Simulation summary

Task: estimate the HSE06 hybrid DFT result for GaIn3P3As [Pm].
Answer: computed band gap 1.0 eV